Simulation summary

Calculations on trigonal RuGa2Al6 in P31m with HISS yield a density of states within about 0.4 eV of the Fermi level of 0.194 states/eV per atom.